First-principles data

In the lab, CaF2 (Fm-3m) shows a bulk modulus of 88 GPa (cubic, polycrystal, 293 K). When calcium fluoride [Fm-3m] is calculated with AFQMC, the bulk modulus is 87 GPa.
When Sr2Ag3In intermetallic [Cm] is calculated with PET-OMat-S (machine-learned potential), the shear modulus (Hill average) is 9.61 GPa, the Young's modulus (Hill average) is 26.55 GPa, the Poisson's ratio (Hill average) is 0.382, the longitudinal speed of sound in a polycrystal is 2.844 km/s, the transverse speed of sound in a polycrystal is 1.244 km/s and the elastic Debye temperature is 138.8 K.
When the rubidium potassium lanthanum chloride RbK2LaCl6 [R3] is calculated with MVS, the theoretical band gap is 5.5 eV.
We ran MACE-MPA-0+D3(BJ) (machine-learned potential) on Ga2S3TeTl2 [P3m1] and found that its shear modulus (Hill average) is 14.98 GPa, its Young's modulus (Hill average) is 38.50 GPa, its elastic constant C11 is 62.58 GPa, its elastic constant C12 is 21.39 GPa, its elastic constant C13 is 13.83 GPa and its elastic constant C33 is 49.15 GPa.